Computed values

rev-vdW-DF2 predicts that (CH3)3CNH2 on Rh(111) with 1.9 preadsorbed MeCp ligands per nm² (1.57 nm² cell) (remark: this method missed its lab check on clean surfaces; the clean surface's cell may differ in width) has a change in adsorption energy relative to the clean surface (positive = weaker binding) of 0.19 eV.

rev-vdW-DF2 gives CH2OH adsorbed on Ru(0001) precovered with 1.3 hfac per nm² (1.59 nm² cell, hfac: hexafluoroacetylacetonate) (remark: this method missed its lab check on clean surfaces; the clean surface's cell may differ in width) a change in adsorption energy relative to the clean surface (positive = weaker binding) of -0.35 eV.

r²SCAN+rVV10//rev-vdW-DF2 gives Mo(PF3)6 on the (110) surface of molybdenum precovered with 3.4 iodine atoms per nm² (1.75 nm² cell) (remark: the same calculation in rev-vdW-DF2 missed its lab check on clean surfaces; a ligand is bound by another atom than usual; it binds differently on the clean surface) a change in adsorption energy relative to the clean surface (positive = weaker binding) of -0.37 eV.

rev-vdW-DF2 predicts that SiH3CH3 adsorbed on Si-terminated CoSi2(111) precovered with 2.7 Me-amd per nm² (1.49 nm² cell, Me-amd: N,N'-dimethylacetamidinate) (remark: this method missed its lab check on clean surfaces; the layer rearranges into a lower form than its reference; the layer has a lower arrangement that the search missed; the clean surface's cell may differ in width) has a change in adsorption energy relative to the clean surface (positive = weaker binding) of -0.19 eV.

rev-vdW-DF2 gives BH2 adsorbed on Ir(211) precovered with 1.6 hfac per nm² (1.82 nm² cell, hfac: hexafluoroacetylacetonate) (remark: this method missed its lab check on clean surfaces; an adsorbed state may be short-lived; the clean surface's cell may differ in width) a change in adsorption energy relative to the clean surface (positive = weaker binding) of 0.28 eV.